sodium gallium sulfide Na₃GaS₃ (space group P2₁/c, monoclinic), (001) slab, top layer S, then Na, from the bulk band edges by r2SCAN meta-GGA -> ionization potential 5.35 eV
SrZrSe₃ (strontium zirconium selenide) (space group Pnma, orthorhombic), (101) slab, top layer Se, then Sr, from the bulk band edges by r²SCAN+rVV10 -> ionization potential 5.30 eV
C₁₂H₂₄MgO₂(001) (space group P1̄, triclinic), top layer H, then H, H₂C, 3 H, C, H, H₂C, H, C, H₂C, C, O, MgO, HC, H₂C₂ and 2 H, from the bulk band edges by r²SCAN+rVV10 -> ionization potential 4.02 eV
FeSnF6 (space group P-1), (101) surface, ending in F over 2 F, from the bulk band edges by HSE06 hybrid DFT -> ionization potential 7.24 eV